[PBEsol+SOC] Fe3NiB2 (Fmm2): density of electronic states g(E) within roughly 0.2 eV on either side of the Fermi level = 0.693 states/eV per atom, highest spin moment of any atom = 2.115 μ_B, magnitude of the largest atomic orbital magnetic moment = 0.038 μ_B
[r2SCAN] Sn2BaO3 (C2/c) (remark: doubtful): conduction-band effective mass = 0.59 m₀
[r2SCAN] GaZnHf2 (P4/mmm) (remark: doubtful: two programs disagree under PBEsol): density = 11.45 g/cm³
[r2SCAN] In2TlCsI4 (P2/m), uniaxially strained by +1% along [010]: calculated band gap = 2.25 eV